First-principles data

Crystal	Symmetry	Method	Bulk modulus [GPa]
ordered KCl$_{0.6}$Br$_{0.4}$	C2/m, #12	PET-MAD-S 1.6 (machine-learned potential)	17